Calculated properties

According to HSE, a neutral Mo vacancy (V_Mo) (site 3 of 3) in WMo3S2Se6 (Pm) (24-site supercell, all Δμ = 0 relative to the elemental phases) (remark: doubtful: it includes the strain energy of another functional's geometry) has a defect formation enthalpy ΔH_f of 6.09 eV.

According to HSE, the (100) surface of NaIO3 (Pnma) (12.8 Å film) has a computed band gap of 5.02 eV.

According to HSE, Zr substituting for La in Mg6La2Si3 (P31m) (1 in 12) has a DOS within ~0.4 eV of E_F of 0.176 states/eV per atom.

According to PBEsol+SOC, Nb substituting for Y (Nb_Y) in perovskite yttrium scandate (25% Nb-doped) has a M_tot per cell of 1.993 μ_B, a largest on-site spin moment of 1.301 μ_B and a maximum absolute m_orb over all atomic sites of 0.051 μ_B.

According to LDA, the (100) MgY2Cu2 surface (P4/mbm) (11.4 Å thick layer) (remark: doubtful: it includes the strain energy of another functional's geometry) has a specific surface energy of 1.35 J/m2.

According to GGA-PBEsol, Cd substituting for Al (Cd_Al) in Nb6WAl (Pm-3) (on 1 of 4 sublattice sites) has a substitution energy E_sub of 1.37 eV.

According to HSE, the (100) YOs2Si2 surface (I4/mmm) (4.1 Å thick layer) has a vacuum work function of 4.51 eV.

According to sX-LDA, Sc2Ga3AlN6 (Cmmm) has a computed band gap of 1.40 eV.

According to HSE, a neutral Cu interstitial in Pb5STe4 (C2/m) (30-atom cell, from the pure elements) (remark: doubtful: it includes the strain energy of another functional's geometry) has a defect formation enthalpy ΔH_f of 0.90 eV.

According to LDA, NbAu2 (P6/mmm) has a DOS within ~0.4 eV of E_F of 0.379 states/eV per atom.

At the r²SCAN level, a neutral Au vacancy (V_Au) (3-fold site) in Au4InP10 (R3m) (30-site supercell, all Δμ = 0 relative to the elemental phases) shows a defect formation enthalpy ΔH_f of 1.59 eV.

At the PET-MAD-S 1.6 (machine-learned potential) level, the (010) surface of Cs2SnZn2Te4 (C2/m) (6.7 Å film) shows a specific surface energy of 0.31 J/m2.

At the r²SCAN level, the (10-10) GdPdIn surface (P-62m) (6.6 Å thick layer) shows a vacuum work function of 3.27 eV.

According to r²SCAN, Ag7AuAlGeSb (Cm) has a formation energy of 0.05 eV/atom.

At the GGA-PBEsol level, the (010) Ba2BiSbO6 surface (C2/m) (6.0 Å thick layer) shows an electron affinity χ of 2.97 eV.

At the optB88-vdW level, the (110) surface of MnRh5In4 (P4/mmm) (4.5 Å film) shows a computed band gap of 0.00 eV.